Simulation summary

1. Si4O5N2-covered Si(001), added F atom (bonded to 1 Si at 1.62 Å; 0.6 Å into the Si from the interface) at a regular Si-Si bond with added F (charge 0; spin moment 1 μB; 0.9 Å into the Si from the interface) in a stack: r²SCAN ΔSCF on HSE06 geometries (remark: atoms' shifts narrowly missed their lab check; one small model of the interface; the mean of any spin-split line; a bond of the stack has broken) core-level F 1s binding energy (from the valence band maximum of Si, calibrated to one measured line) 685.60 eV
2. bare In0.5Ga0.5As (110) substrate, F atom (bonded to Ga and In of the surface) of reacted ClF3 (split into Cl (on As and In), F (on Ga), F (on In) and F (on Ga and In)), at a coverage of 0.69/nm²: HSE06 ΔSCF on r²SCAN+rVV10 geometries (remark: its lab check passed, but had no case like this; the alloy is an ordered stand-in; other products may be lower) core-level F 1s binding energy (from the vacuum level of the adsorbate-free surface, calibrated to one measured line) 688.82 eV